1. AgTlInAlF$_6$ in No. 216: AM05 (remark: doubtful: the cell and its end members may not have kept one structure) energy of mixing from AgTl2AlF6 and AgIn2AlF6 in the Fm-3m structure -0.063 meV/atom